Simulation summary

| crystal | case | theory | remark | highest temperature of the ALD window (scanned from 50 to 400 °C) [°C] |
|---|---|---|---|---|
| Rh growth on Rh(211) by thermal ALD with (1,3-cyclohexadiene)(ethylcyclopentadienyl)rhodium followed by O2 | doses: 10 Pa for 2 s then 100 Pa for 10 s, with 5 s purges, chd: 1,3-cyclohexadiene | a mean-field microkinetic model on rev-vdW-DF2 (worse than guessing on published processes) | this model missed its lab check; every site acts as a step edge in the model; the precursor already loosens a ligand as it lands; the model has no sink for the precursor's carbon, so any that stays limits growth; no sign that the precursor is stable; crowding rests on a rough rule; saturation is unsure, as dense layers rebuild the surface; the precursor may go on decomposing, so the real window may end far lower; the film may be impure | 400 |